First-principles data

## InGaP2 (space group Cm), neutral Ga vacancy (site 1 of 3), 36-atom cell, from the pure elements
r2SCAN results
remark: doubtful: it includes the strain energy of another functional's geometry
E_f: 4.68 eV

## CaZnF4 (space group C2/c), neutral Cu interstitial, 24-atom cell, from the pure elements
r2SCAN results
E_f: 4.42 eV

## Pb3ZrTi2O9 (space group Pmm2, No. 25), neutral antisite Zr on the Pb sublattice (Zr_Pb) (site 1 of 2), 30-atom supercell, elemental reference states
PBE results
E_f: -2.23 eV

## SrGa2H2 (space group P-3m1, No. 164), neutral H self-interstitial (H_i), 30-atom supercell, elemental reference states
PET-MAD-S 1.6 (machine-learned potential) results
E_f: 0.95 eV